Simulation summary

Calculations on a C atom (in a molecule with no bond to the surface; bonded to 2 H and 2 C) of intact adsorbed EtCOOH on α-cristobalite SiO2(101) surface with 4.9 single silanol groups per nm² (adsorbed at a surface density of 0.61 × 10¹⁴ per cm²) with PBEsol ΔSCF on r²SCAN+rVV10 geometries (remark: its lab check passed, but had no case like this) yield a C 1s BE (vs. E_vac of the adsorbate-free surface, one-point calibration to experiment) of 291.10 eV.